Calculations on an In atom (bonded to 5 O; 3.66 Å from the defect) at an O vacancy holding one H (charge +1; as H on metal; the missing O was bonded to 3 Ga and 1 Zn; nearest metals Ga at 2.1 Å, Zn at 2.2 Å, Ga at 2.4 Å, Ga at 2.5 Å and Ga at 3.1 Å) in low-density non-crystalline InGaZnO4 (mass density 5.53 g/cm³) with HSE06 on r²SCAN geometries (remark: such values missed their lab check, which had only other elements; a learned potential made the glass; the structure isn't a minimum in HSE06) yield a quadrupole coupling C_Q of ¹¹⁵In of 346 MHz.